DFT results

With dielectric-dependent r2SCAN hybrid on r2SCAN geometries, we obtain for Ru_i at the 30° Shockley partial in silicon (space group Fd3̄m) (Burgers vector 1/6⟨112⟩, line along ⟨110⟩, glide plane (111), core structure: glide set, with its core atoms paired along the line, one defect per 15.4 Å of line) (remark: the same calculation in r2SCAN missed its lab check) a defect–dislocation binding energy for q = 0, positive for attraction of 0.44 eV. With RPBE on PBEsol geometries, we obtain for W substituting for Zr at an ⟨a⟩-type edge dislocation on the prismatic plane in zirconium (space group P6₃/mmc) (b = 1/3⟨11-20⟩, line direction [0001], slip plane (11̄00), one defect per 10.2 Å of dislocation line) (remark: the same calculation in r2SCAN missed its lab check in other metals) a binding energy to the dislocation (positive = attractive) of 0.96 eV. With RPBE on PBEsol geometries, we obtain for substitutional Co on the Au site at the 1/2⟨110⟩ 60° dislocation in gold (space group Fm3̄m) (b = 1/2⟨110⟩, ξ ∥ ⟨110⟩, (111) glide plane, defect repeated periodically every 8.7 Å along the line) (remark: the same calculation in r2SCAN missed its lab check in other metals) a binding energy to the dislocation (positive = attractive) of 0.07 eV. With r2SCAN on PBEsol geometries, we obtain for carbon interstitial at a 71° mixed dislocation with Burgers vector b = 1/2⟨111⟩ in tantalum metal (space group Im3̄m) (b = 1/2⟨111⟩, ξ ∥ ⟨111⟩, (110) glide plane, defect repeated periodically every 8.5 Å along the line) (remark: this method missed its lab check) a binding energy to the dislocation (positive = attractive) of 0.47 eV. Calculations on interstitial Cu atom at an edge-type threading dislocation (a-type) in gallium(III) nitride (space group P6₃mc) (Burgers vector 1/3⟨11-20⟩, line along [0001], glide plane (1-100), core structure: 8 ring, one defect per 10.4 Å of line) with dielectric-dependent r2SCAN hybrid on r2SCAN geometries (remark: the same calculation in r2SCAN missed its lab check in Si; the clean core has a lower form, which was corrected for; the core shifts or is rebuilt, so it depends on the defects' spacing) yield a defect–dislocation binding energy for q = +1, positive for attraction of 4.38 eV. With DFT (PBEsol), we obtain for helium interstitial at a screw dislocation with Burgers vector b = 1/2⟨111⟩ in niobium metal (space group Im3̄m) (slip vector 1/2⟨111⟩, line sense along ⟨111⟩, one defect per 8.5 Å of dislocation length) (remark: the same calculation in r2SCAN missed its lab check in other metals; only the best place tried, as it's hardly bound or is repelled) a binding energy to the dislocation (positive = attractive) of -0.01 eV. With DFT (r2SCAN), we obtain for interstitial Be at the core of the 30° Shockley partial dislocation with Ga core atoms in gallium antimonide (space group F4̄3m) (Burgers vector 1/6⟨112⟩, line along ⟨110⟩, glide plane (111), core structure: glide set, with its core atoms paired along the line, one defect per 17.3 Å of line) (remark: this method missed its lab check in Si) a defect–dislocation interaction energy, attraction counted as positive, Fermi energy 0.09 eV above the valence band edge of 0.75 eV and a defect–dislocation interaction energy, attraction counted as positive, Fermi energy 0.36 eV above the valence band edge of 0.75 eV. Calculations on substitutional Sb on the Ag site at the 1/2⟨110⟩ edge dislocation in elemental silver (space group Fm3̄m) (b = 1/2⟨110⟩, ξ ∥ ⟨112⟩, (111) glide plane, defect repeated periodically every 9.9 Å along the line) with r2SCAN on PBEsol geometries (remark: this method missed its lab check) yield a binding energy to the dislocation (positive = attractive) of 0.23 eV. Calculations on Mo-site Pt at an edge dislocation with b ∥ ⟨100⟩ in molybdenum (space group Im3̄m) (b = ⟨100⟩, line direction ⟨011⟩, slip plane (011), defect spacing of 8.9 Å along the line) with DFT (PBEsol) (remark: the same calculation in r2SCAN missed its lab check in other metals) yield a binding energy to the dislocation (positive = attractive) of 1.39 eV. Calculations on Be substituting for Al at a mixed (a+c) threading dislocation in aluminum nitride (space group P6₃mc) (b = 1/3⟨11-23⟩, line direction [0001], slip plane (11̄00), lowest-energy core found, one defect every 10.0 Å along the line) with DFT (r2SCAN) (remark: this method missed its lab check in Si; may not be converged with the cell's size) yield a defect–dislocation interaction energy, attraction counted as positive, Fermi energy 0.9 eV above the valence band edge of 2.36 eV and a defect–dislocation interaction energy, attraction counted as positive, Fermi energy 3.58 eV above the valence band edge of 2.09 eV. Calculations on Ga on B's site at the perfect screw dislocation in BN (space group F-43m) (Burgers vector 1/2⟨110⟩, line along ⟨110⟩, lowest core structure found, one defect per 10.2 Å of line) with HSE06 on r2SCAN geometries (remark: the same calculation in r2SCAN missed its lab check in Si) yield a defect–dislocation binding energy for q = 0, positive for attraction of 1.08 eV. Calculations on In-site Sn in the core of the 30° In-core Shockley partial in indium(III) phosphide (space group F4̄3m) (Burgers vector 1/6⟨112⟩, line along ⟨110⟩, glide plane (111), core structure: glide set, with its core atoms paired along the line, one defect per 16.7 Å of line) with dielectric-dependent r2SCAN hybrid on r2SCAN geometries (remark: the same calculation in r2SCAN missed its lab check in Si; includes the potential of a charged line, which depends on the cell) yield a defect–dislocation binding energy for q = +1, positive for attraction of 0.76 eV.